Simulation summary

1. RhNi₃ in Pm3̄m: HSEsol D(E) averaged from about 0.2 eV below to about 0.2 eV above EF 0.461 states/eV per atom, spin polarization near EF -60.90 %, highest spin magnetic moment among all atomic sites 1.109 Bohr magnetons
2. Sc₅PtIn₄ in P4/mmm: HSE12s D(E) averaged from about 0.2 eV below to about 0.2 eV above EF 0.571 states/eV per atom
3. Hf₄NbS₁₀ in C2/m, sheet, 2-layer slab: HSE12s D(E) averaged from about 0.2 eV below to about 0.2 eV above EF 0.176 states/eV per atom
4. GdPdTl in P-62m, (10-10) surface, 6.7 Å film: DFT (r2SCAN) D(E) averaged from about 0.2 eV below to about 0.2 eV above EF 0.730 states/eV per atom, spin polarization near EF 27.05 %, highest spin magnetic moment among all atomic sites 7.335 Bohr magnetons
5. Pd₆Sb₂P(101̄0) slab in P6̄2m, film thickness 18.0 Å: DFT (r2SCAN) D(E) averaged from about 0.2 eV below to about 0.2 eV above EF 0.438 states/eV per atom
6. LaRu₂Sb₂(101) slab in I4/mmm, film thickness 8.2 Å: DFT-PBEsol D(E) averaged from about 0.2 eV below to about 0.2 eV above EF 0.986 states/eV per atom
7. Y6Ru5Ag, (001) film, about 7 Å thick ({110} on the underlying cubic axes), with Os for the outermost Ru: hybrid DFT (HSE06) D(E) averaged from about 0.2 eV below to about 0.2 eV above EF 0.719 states/eV per atom
8. Sc2Rh3Ga in P-3m1, (10-10) surface, 7.6 Å film: r2SCAN+SOC D(E) averaged from about 0.2 eV below to about 0.2 eV above EF 0.530 states/eV per atom